{"compound": "amorphous Ga-Zn-O with Ga:Zn = 1:1", "system": "Ga atom (bonded to 4 O; 3.72 Å from the defect) at an O vacancy (charge +2; the missing O was bonded to 2 Ga and 2 Zn; nearest metals Ga at 1.8 Å, Ga at 2.4 Å, Zn at 2.5 Å, Zn at 2.8 Å and Zn at 2.8 Å)", "method": "HSE06 on r2SCAN geometries", "remark": "such values missed their lab check; a learned potential made the glass; includes a lasting rearrangement of the glass", "gallium-71 quadrupolar coupling C_Q [MHz]": -18.4}
{"compound": "amorphous InGaZnO4 with a low mass density of 4.75 g cm⁻³", "system": "Ga atom (bonded to 4 O at 1.82 to 1.84 Å), pristine structure from quench run 3", "method": "LAK on r2SCAN geometries", "remark": "such values missed their lab check; a learned potential made the glass", "gallium-71 quadrupolar coupling C_Q [MHz]": -9.6}
{"compound": "amorphous Ga-Zn-O with Ga:Zn = 5:1", "system": "Ga atom (bonded to 4 O; 3.77 Å from the defect) at an O vacancy holding two H (charge +2; as one H on metal and a hydroxyl; the missing O was bonded to 3 Ga; nearest metals Ga at 1.8 Å, Ga at 1.9 Å, Ga at 2.2 Å, Ga at 3.4 Å and Ga at 3.7 Å)", "method": "HSE06 on r2SCAN geometries", "remark": "such values missed their lab check; a learned potential made the glass; the sign means little, as η is near 1", "gallium-71 quadrupolar coupling C_Q [MHz]": 24.3}
{"compound": "amorphous indium gallium zinc oxide with an atomic ratio of In:Ga:Zn = 4:2:3", "system": "Ga atom (bonded to 5 O; 3.41 Å from the defect) at interstitial H (charge -1; as a hydroxyl; nearest metals Zn at 2.7 Å, Ga at 2.7 Å, Zn at 2.7 Å, In at 2.8 Å and In at 3.0 Å)", "method": "LAK on r2SCAN geometries", "remark": "such values missed their lab check; a learned potential made the glass; metals trap two of the electrons, and in HSE06 such forms are almost never as stable as charge +1; includes a lasting rearrangement of the glass", "gallium-71 quadrupolar coupling C_Q [MHz]": 20.0}
{"compound": "amorphous indium gallium zinc oxide with an atomic ratio of In:Ga:Zn = 1:3:6", "system": "Ga atom (bonded to 4 O; 2.68 Å from the defect) at an O vacancy (charge +2; the missing O was bonded to 1 In, 1 Ga and 1 Zn; nearest metals Ga at 2.3 Å, Zn at 2.4 Å, In at 2.5 Å, Ga at 2.7 Å and Zn at 3.2 Å)", "method": "HSE06 on r2SCAN geometries", "remark": "such values missed their lab check; a learned potential made the glass; the sign means little, as η is near 1", "gallium-71 quadrupolar coupling C_Q [MHz]": 13.6}
{"compound": "amorphous In-Ga-O with In:Ga = 1:5", "system": "Ga atom (bonded to 4 O; 3.99 Å from the defect) at an O vacancy holding one H (charge +1; as H on metal; the missing O was bonded to 3 Ga; nearest metals Ga at 1.8 Å, Ga at 2.2 Å, Ga at 2.3 Å, Ga at 2.8 Å and Ga at 3.4 Å)", "method": "HSE06 on r2SCAN geometries", "remark": "such values missed their lab check; a learned potential made the glass", "gallium-71 quadrupolar coupling C_Q [MHz]": -13.2}
{"compound": "amorphous indium gallium zinc oxide with an atomic ratio of In:Ga:Zn = 1:2:1", "system": "Ga atom (bonded to 4 O; 2.96 Å from the defect) at interstitial H (charge -1; as a hydroxyl; nearest metals Ga at 2.5 Å, Ga at 2.6 Å, Ga at 2.9 Å, Ga at 3.0 Å and Zn at 3.2 Å)", "method": "DFT (r2SCAN)", "remark": "such values missed their lab check; a learned potential made the glass; metals trap two of the electrons, and in HSE06 such forms are almost never as stable as charge +1", "gallium-71 quadrupolar coupling C_Q [MHz]": 18.3, "electric field gradient asymmetry parameter": 0.73}
{"compound": "amorphous In-Ga-Zn oxide (In:Ga:Zn = 2:2:1)", "system": "Ga atom (bonded to 4 O at 1.82 to 1.86 Å), defect-free, quenched sample 6", "method": "LAK on r2SCAN geometries", "remark": "such values missed their lab check; a learned potential made the glass", "gallium-71 quadrupolar coupling C_Q [MHz]": -17.3}
{"compound": "amorphous Ga-Zn-O with Ga:Zn = 1:5", "system": "Ga atom (bonded to 4 O; 2.46 Å from the defect) at interstitial H (charge -1; as a hydroxyl; nearest metals Zn at 2.3 Å, Zn at 2.4 Å, Ga at 2.5 Å, Zn at 2.5 Å and Zn at 2.6 Å)", "method": "LAK on r2SCAN geometries", "remark": "such values missed their lab check; a learned potential made the glass; it may ionize in a larger cell; metals trap two of the electrons, and in HSE06 such forms are almost never as stable as charge +1; includes a lasting rearrangement of the glass", "gallium-71 quadrupolar coupling C_Q [MHz]": 20.2}
{"compound": "amorphous In-Ga-Zn oxide (In:Ga:Zn = 10:1:1)", "system": "Ga atom (with a share of the trapped electrons; neighbours O at 1.82, 1.89 and 1.89 Å; nearest metal In at 3.05 Å; 1.81 Å from the defect) at an O vacancy (charge 0; the missing O was bonded to 2 In and 1 Ga; nearest metals Ga at 1.8 Å, In at 2.1 Å, In at 2.6 Å, In at 3.1 Å and In at 3.2 Å)", "method": "LAK on r2SCAN geometries", "remark": "such values missed their lab check; a learned potential made the glass; it may ionize in a larger cell", "gallium-71 quadrupolar coupling C_Q [MHz]": -9.5, "electric field gradient asymmetry parameter": 0.58}
{"compound": "amorphous In-Ga-O with In:Ga = 3:1", "system": "Ga atom (bonded to 4 O; 2.66 Å from the defect) at an O vacancy holding one H (charge +1; as H on metal; the missing O was bonded to 1 In and 2 Ga; nearest metals Ga at 1.7 Å, In at 2.2 Å, Ga at 2.4 Å, Ga at 2.7 Å and Ga at 3.5 Å)", "method": "LAK on r2SCAN geometries", "remark": "such values missed their lab check; a learned potential made the glass", "gallium-71 quadrupolar coupling C_Q [MHz]": -8.7}
{"compound": "amorphous In-Ga-Zn oxide (In:Ga:Zn = 1:3:2)", "system": "Ga atom (bonded to 4 O; 3.46 Å from the defect) at an O vacancy (charge 0; the missing O was bonded to 3 Ga; nearest metals Ga at 1.4 Å, Ga at 1.7 Å, Ga at 2.1 Å, Ga at 3.5 Å and Ga at 3.5 Å)", "method": "DFT (r2SCAN)", "remark": "such values missed their lab check; a learned potential made the glass", "gallium-71 quadrupolar coupling C_Q [MHz]": -14.9, "electric field gradient asymmetry parameter": 0.41}
{"compound": "amorphous indium gallium zinc oxide with an atomic ratio of In:Ga:Zn = 5:1:3", "system": "Ga atom (bonded to 4 O; 2.95 Å from the defect) at interstitial H (charge -1; as a hydroxyl; nearest metals Zn at 2.5 Å, Zn at 2.6 Å, Zn at 2.6 Å, In at 2.9 Å and In at 2.9 Å)", "method": "HSE06 on r2SCAN geometries", "remark": "such values missed their lab check; a learned potential made the glass; metals trap two of the electrons, and in HSE06 such forms are almost never as stable as charge +1; includes a lasting rearrangement of the glass", "gallium-71 quadrupolar coupling C_Q [MHz]": -13.2}
{"compound": "amorphous indium gallium zinc oxide with an atomic ratio of In:Ga:Zn = 3:1:1", "system": "Ga atom (with a share of the trapped electrons; neighbours O at 1.87, 1.90 and 1.91 Å; nearest metal In at 2.73 Å; 1.7 Å from the defect) at an O vacancy (charge 0; the missing O was bonded to 2 In, 1 Ga and 1 Zn; nearest metals In at 1.4 Å, Ga at 1.7 Å, Zn at 2.5 Å, In at 2.5 Å and In at 3.7 Å)", "method": "LAK on r2SCAN geometries", "remark": "such values missed their lab check; a learned potential made the glass", "gallium-71 quadrupolar coupling C_Q [MHz]": 12.7, "electric field gradient asymmetry parameter": 0.48}
{"compound": "glassy Ga2O3", "system": "Ga atom (bonded to 5 O; 2.85 Å from the defect) at interstitial H (charge +1; as a hydroxyl; nearest metals Ga at 2.2 Å, Ga at 2.3 Å, Ga at 2.6 Å, Ga at 2.9 Å and Ga at 2.9 Å)", "method": "LAK on r2SCAN geometries", "remark": "such values missed their lab check; a learned potential made the glass; includes a lasting rearrangement of the glass", "gallium-71 quadrupolar coupling C_Q [MHz]": -6.8}
{"compound": "amorphous indium gallium zinc oxide with an atomic ratio of In:Ga:Zn = 4:1:1", "system": "Ga atom (bonded to 5 O at 1.90 to 2.00 Å), pristine structure from quench run 3", "method": "HSE06 on r2SCAN geometries", "remark": "such values missed their lab check; a learned potential made the glass", "gallium-71 quadrupolar coupling C_Q [MHz]": 11.6}
{"compound": "amorphous indium gallium zinc oxide with an atomic ratio of In:Ga:Zn = 5:1:6", "system": "Ga atom (bonded to 5 O; 3.75 Å from the defect) at an O vacancy holding two H (charge 0; as two H on metals; the missing O was bonded to 1 In and 3 Zn; nearest metals Zn at 1.9 Å, Zn at 1.9 Å, In at 2.1 Å, Zn at 2.2 Å and In at 3.6 Å)", "method": "HSE06 on r2SCAN geometries", "remark": "such values missed their lab check; a learned potential made the glass", "gallium-71 quadrupolar coupling C_Q [MHz]": -23.1}
{"compound": "amorphous indium gallium zinc oxide with an atomic ratio of In:Ga:Zn = 2:1:1", "system": "Ga atom (bonded to 5 O; to 6 O without the defect; 2.45 Å from the defect) at an O vacancy holding two H (charge +2; as one H on metal and a hydroxyl; the missing O was bonded to 1 In, 1 Ga and 2 Zn; nearest metals In at 1.8 Å, Zn at 2.0 Å, Zn at 2.2 Å, Ga at 2.4 Å and Zn at 3.6 Å)", "method": "DFT (r2SCAN)", "remark": "such values missed their lab check; a learned potential made the glass", "gallium-71 quadrupolar coupling C_Q [MHz]": 16.4, "electric field gradient asymmetry parameter": 0.66}
{"compound": "amorphous indium gallium zinc oxide with an atomic ratio of In:Ga:Zn = 1:4:1", "system": "Ga atom (bonded to 5 O; 3.03 Å from the defect) at an O vacancy holding one H (charge -1; as H on metal; the missing O was bonded to 1 In and 2 Ga; nearest metals Ga at 1.4 Å, In at 1.9 Å, Ga at 2.1 Å, In at 3.4 Å and Ga at 3.5 Å)", "method": "HSE06 on r2SCAN geometries", "remark": "such values missed their lab check; a learned potential made the glass; metals trap two of the electrons, and in HSE06 such forms are almost never as stable as charge +1", "gallium-71 quadrupolar coupling C_Q [MHz]": -8.2}
{"compound": "amorphous In-Ga-O with In:Ga = 1:1", "system": "Ga atom (bonded to 5 O at 1.83 to 2.18 Å), pristine structure from quench run 3", "method": "LAK on r2SCAN geometries", "remark": "such values missed their lab check; a learned potential made the glass", "gallium-71 quadrupolar coupling C_Q [MHz]": 15.9}
{"compound": "amorphous In-Ga-O with In:Ga = 2:1", "system": "Ga atom (bonded to 4 O; 3.94 Å from the defect) at an O vacancy holding two H (charge 0; as two H on metals; the missing O was bonded to 3 In and 1 Ga; nearest metals Ga at 1.9 Å, In at 2.2 Å, In at 2.3 Å, In at 2.5 Å and In at 3.4 Å)", "method": "HSE06 on r2SCAN geometries", "remark": "such values missed their lab check; a learned potential made the glass", "gallium-71 quadrupolar coupling C_Q [MHz]": 15.8}
{"compound": "amorphous indium gallium zinc oxide with an atomic ratio of In:Ga:Zn = 3:1:2", "system": "Ga atom (bonded to 4 O at 1.84 to 1.87 Å), pristine structure from quench run 6", "method": "HSE06 on r2SCAN geometries", "remark": "such values missed their lab check; a learned potential made the glass", "gallium-71 quadrupolar coupling C_Q [MHz]": 9.0}
{"compound": "amorphous In-Ga-O with In:Ga = 1:2", "system": "Ga atom (bonded to 4 O at 1.82 to 1.85 Å), pristine structure from quench run 1", "method": "DFT (r2SCAN)", "remark": "such values missed their lab check; a learned potential made the glass", "gallium-71 quadrupolar coupling C_Q [MHz]": 20.0, "electric field gradient asymmetry parameter": 0.42}
{"compound": "amorphous indium gallium zinc oxide with an atomic ratio of In:Ga:Zn = 2:3:1", "system": "Ga atom (bonded to 5 O at 1.80 to 2.16 Å), pristine structure from quench run 1", "method": "r2SCAN with semicore states", "remark": "such values missed their lab check; a learned potential made the glass", "gallium-71 quadrupolar coupling C_Q [MHz]": -13.6}